r²SCAN+rVV10 predicts that the reaction O-H* + MoCl5 → O-MoCl4* + HCl at a full inhibitor layer of isopropanol (bound by iPrOH + OH* → C3H7O* + H2O; 3.6 per nm²), less one molecule per cell, on non-crystalline Al₂O₃ with 7.2 surface OH groups per square nanometer (1.11 nm² cell) (remark: one patch of a glass that a learned potential made; the slab has a lower form) has a reacting H···Cl separation at the transition state of 1.47 Å, a reacting Mo···O separation at the transition state of 1.93 Å, a reacting O···H separation at the transition state of 1.31 Å and a reacting Mo···Cl separation at the transition state of 2.73 Å. r²SCAN+rVV10 predicts that the reaction O-H* + MoO2Cl2 → O-MoO2Cl* + HCl at a full inhibitor layer of benzotriazole (bound by benzotriazole + OH* → C6H4N3* + H2O; 2.1 per nm²) on non-crystalline SiO₂ with 4.1 surface OH groups per square nanometer (1.45 nm² cell) (remark: one patch of a glass that a learned potential made; the slab has a lower form) has a reacting H···Cl separation at the transition state of 1.53 Å, a reacting Mo···O separation at the transition state of 2.01 Å, a d(O–H)_TS, shortest of 3 reacting pairs of 1.06 Å, a longest reacting O–H distance at the TS (of 3) of 1.38 Å and a reacting Mo···Cl separation at the transition state of 2.64 Å. r²SCAN+rVV10 predicts that the reaction O-H* + MoO2Cl2 → O-MoO2Cl* + HCl at a full inhibitor layer of bis(dimethylamino)dimethylsilane (bound by SiMe2(NMe2)2 + H* → SiC4H12N* + C2H7N; 2.0 per nm²), less one molecule per cell, on amorphous TiO2 with 4.1 OH per nm² (1.46 nm² cell) (remark: one patch of a glass that a learned potential made) has a reacting H···Cl separation at the transition state of 1.55 Å, a reacting Mo···O separation at the transition state of 1.97 Å, a reacting O···H separation at the transition state of 1.20 Å and a reacting Mo···Cl separation at the transition state of 2.91 Å.